DFT results

Task: estimate the DFT (PBE) result for In2Ga5P7 (space group R3m, No. 160).
Answer: formation energy -0.34 eV/atom

Task: estimate the HSE06 hybrid DFT result for a (111) slab of diamond (C) (16.4 Å film, hydrogen-capped).
Answer: ionization energy 4.10 eV